Computed values

lutetium silicide (LuSi) [Cmcm, no. 63] / DFT-PBEsol / resistivity anisotropy ρ_max/ρ_min: 5.43 / phonon-limited electrical resistivity at room temperature in the lowest-resistivity direction: 9.22 micro-ohm cm / line resistivity at 8 nm linewidth and 300 K (square cross-section): 14.1 micro-ohm cm / electron momentum relaxation time at room temperature (Drude model): 15.1 fs / unscreened plasma energy ħω_p calculated with the PBEsol functional: 4.18 eV / electron-phonon resistivity at 77 K in the Ziman approximation: 2.54 micro-ohm cm
barium copper iodide (Ba2Cu2I) [P-6m2, no. 187] / DFT-PBEsol / resistivity anisotropy ρ_max/ρ_min: 25.77 / phonon-limited electrical resistivity at room temperature in the lowest-resistivity direction: 38.17 micro-ohm cm / line resistivity at 8 nm linewidth and 300 K (square cross-section): 52.2 micro-ohm cm
Nb2CAs MAX phase [P63/mmc] / DFT-PBEsol / resistivity anisotropy ρ_max/ρ_min: 1.32 / phonon-limited electrical resistivity at room temperature in the lowest-resistivity direction: 14.41 micro-ohm cm / line resistivity at 8 nm linewidth and 300 K (square cross-section): 26.0 micro-ohm cm
magnesium hafnium hydride (MgHfH4) [P4/mmm, no. 123] / DFT-PBEsol / resistivity anisotropy ρ_max/ρ_min: 1.97 / phonon-limited electrical resistivity at room temperature in the lowest-resistivity direction: 11.82 micro-ohm cm / line resistivity at 8 nm linewidth and 300 K (square cross-section): 21.5 micro-ohm cm / electron momentum relaxation time at room temperature (Drude model): 15.8 fs / unscreened plasma energy ħω_p calculated with the PBEsol functional: 4.19 eV / electron-phonon resistivity at 77 K in the Ziman approximation: 2.90 micro-ohm cm
Heusler LiIrGa2 / DFT-PBEsol / resistivity anisotropy ρ_max/ρ_min: 1.00 / phonon-limited electrical resistivity at room temperature in the lowest-resistivity direction: 16.85 micro-ohm cm / line resistivity at 8 nm linewidth and 300 K (square cross-section): 27.7 micro-ohm cm
HfAuZn intermetallic [P63/mmc, no. 194] / DFT-PBEsol / resistivity anisotropy ρ_max/ρ_min: 2.12 / phonon-limited electrical resistivity at room temperature in the lowest-resistivity direction: 19.29 micro-ohm cm / line resistivity at 8 nm linewidth and 300 K (square cross-section): 29.3 micro-ohm cm
titanium boride (TiB) [Pnma, no. 62] / DFT-PBEsol / resistivity anisotropy ρ_max/ρ_min: 2.53 / phonon-limited electrical resistivity at room temperature in the lowest-resistivity direction: 9.28 micro-ohm cm / line resistivity at 8 nm linewidth and 300 K (square cross-section): 14.4 micro-ohm cm / electron momentum relaxation time at room temperature (Drude model): 16.9 fs / unscreened plasma energy ħω_p calculated with the PBEsol functional: 4.37 eV / electron-phonon resistivity at 77 K in the Ziman approximation: 0.70 micro-ohm cm
SrHfP2 [R-3m] / DFT-PBEsol / resistivity anisotropy ρ_max/ρ_min: 1.27 / phonon-limited electrical resistivity at room temperature in the lowest-resistivity direction: 29.45 micro-ohm cm / line resistivity at 8 nm linewidth and 300 K (square cross-section): 82.1 micro-ohm cm